Computed values

| Compound | Symmetry | Method | Enthalpy of formation [eV per atom] |
|---|---|---|---|
| Pr$_3$RuI$_3$ | P2$_1$/m, No. 11 | r2SCAN | -1.2 |